DFT results

C15 LaCo2 in Fd-3m by optPBE-vdW → density of states within about 0.2 eV of the Fermi level 1.278 states/eV per atom, spin polarisation near the Fermi level -44.58 %, largest spin moment on one atom 0.662 μB